{"formula": "SrRhCuGe2", "sg": "I-4m2, tetragonal", "xc": "vdW-DF-cx", "near-Fermi-level density of states (DOS, window half-width ≈ 0.2 eV) [states/eV per atom]": 0.583}
{"formula": "Li7Mg5Ni4Ag2", "sg": "Cm", "case": "-1% biaxial strain in the (001) plane", "xc": "HSE06", "calculated VBM–CBM gap [eV]": 0.0}
{"formula": "Mg2AgAlSe4", "sg": "I-42m", "xc": "r²SCAN", "remark": "without LO-TO splitting", "highest phonon wavenumber at q = 0 (without LO–TO splitting) [cm-1]": 357}
{"formula": "Hf2Sn3S6Se4", "sg": "P3m1", "case": "at 1 GPa", "xc": "r²SCANh", "calculated VBM–CBM gap [eV]": 1.5}